[PBEsol] tetragonal Mg2ZrTiNi4Bi4 (space group No. 82): volume per atom = 19.2 Å3/atom
[mBEEF] In3GaP2Sb2 (space group Pm), neutral P vacancy (next to 2 Ga and 2 In), 32-atom cell, from the pure elements (remark: doubtful: it includes the strain energy of another functional's geometry): E_form = 1.36 eV
[r²SCAN] Mn2GeI6 (space group P-31m) (remark: not the ground state): highest spin moment of any atom = 4.630 μB
[r²SCAN] monoclinic Ni6MnFe5 (space group No. 8): DOS near EF (about ±0.4 eV) = 0.761 states/eV per atom, spin polarization near the Fermi level = -60.82 %, highest spin moment of any atom = 3.558 μB
[r²SCAN] CoAl (space group P3m1): DOS near EF (about ±0.4 eV) = 0.598 states/eV per atom, spin polarization near the Fermi level = -42.72 %, highest spin moment of any atom = 2.069 μB
[HSE06] trigonal ordered ZnS0.25Te0.75 (space group No. 156), Ga_Zn (site 4 of 4), 1 in 16 (remark: doubtful: it includes the strain energy of another functional's geometry): energy of substitution = 1.41 eV
[HSE06] trigonal MnCr2O8 (space group No. 147): net magnetic moment μ = 0.27 μ_B/atom
[r²SCAN] tetragonal CoPd6Zn (space group No. 123), Pd_Co^{0}, 32-atom cell: average outward breathing displacement of the defect's nearest neighbours = 0.032 angstrom, maximum host-atom displacement = 0.033 angstrom
[PBEsol] V2AlC MAX phase (space group P63/mmc), Mn substituting for Al, 1 in 8: lattice parameter along the a axis = 2.871 angstrom, c = 13.05 angstrom, average distance from the impurity site to the 12 nearest atoms = 2.794 angstrom, atomic volume change ΔΩ/Ω0 = -0.392 %
[r2SCAN+D3(BJ)] Zr3SOSe3Te (space group Cm): formation energy per atom = -1.82 eV atom⁻¹
[HSE06] orthorhombic Ta5Al3 (space group No. 69), B_i^{0}, 32-atom cell, Al-rich (remark: doubtful: it includes the strain energy of another functional's geometry): E_form = 0.21 eV
[r2SCAN+SOC] La5IrGa2 (space group Pbam), (010) surface, 12.1 Å film: E_vac − EF = 2.64 eV
[rVV10] monoclinic Zr3TaSe7Te (space group No. 8), Zr_i^{0}, 36-atom cell: DOS near EF (about ±0.4 eV) = 0.380 states/eV per atom
[AM05] orthorhombic InAlPSb (space group No. 25), P_In^{0} (site 2 of 3), 24-atom cell, from the pure elements (remark: doubtful: it includes the strain energy of another functional's geometry): E_form = 1.77 eV
[PET-OMAD-S (machine-learned potential)] Li4Sr4AsP3 (space group Pm): polycrystalline shear wave velocity = 2.856 km/s, θD^el = 339.1 K
[HSE06] monoclinic Ag2Al2SSe3 (space group No. 5), P_S, 1 in 4 (remark: doubtful: it includes the strain energy of another functional's geometry): energy of substitution = 2.13 eV
[BEEF-vdW] AgSn4Se5 (space group I4/m), (110) surface, 13.0 Å film: calculated bandgap energy = 0.00 eV
[PBEsol] tetragonal LaCdIn2Al4 (space group No. 123): volume per atom = 22.7 Å3/atom
[HSE06] Sc5Pd2Au (space group I4/mcm): DOS near EF (about ±0.4 eV) = 0.745 states/eV per atom
[PET-MAD-S 1.6+D3(BJ) (machine-learned potential)] CsMgTlTe2 (space group C2/m): B0 = 17 GPa
[PET-OMat-S (machine-learned potential)] Ag4BiSb (space group F-43m), Sn substituting for Bi, 1 in 4: energy of substitution = 0.00 eV
[PBEsol] hexagonal CaCo3B2 (space group No. 191), La_Ca, 1 in 6: energy of substitution = -0.19 eV
[r²SCAN] orthorhombic Au5Ag (space group No. 65): lattice parameter along the a axis = 4.132 angstrom, lattice parameter b = 12.27 angstrom, c = 4.139 angstrom, ρ_calc = 17.29 g/cm3, avg. NN distance rNN = 2.901 angstrom, shortest interatomic distance = 2.898 angstrom
[EAM (force field)] triclinic CoPt4Cu3 (space group No. 1): volume per atom = 13.1 Å3/atom